a single Mo adatom on one layer of pseudomorphic Rh on Cu(111) by transition-state theory on RPBE (remark: not checked against measurements; the added element's arrangement is assumed; the prefactor is assumed, and may be tenfold off) => surface-diffusion hop rate per path, lowest-barrier direction, 25 °C 1.9e+07 s⁻¹, surface-diffusion hop rate per path, lowest-barrier direction, 100 °C 3.1e+08 s⁻¹, surface-diffusion hop rate per path, lowest-barrier direction, 250 °C 7.9e+09 s⁻¹, surface-diffusion hop rate per path, lowest-barrier direction, 400 °C 5.1e+10 s⁻¹